With DD-RSH-CAM, we obtain for lanthanum replacing aluminum in ordered Ga0.875Al0.125As (No. 216) (atomically ordered alloy) a d_min(La–As), q = 0 of 2.78 Å and a La dopant offset from the lattice site at q = 0 of 1.11 Å.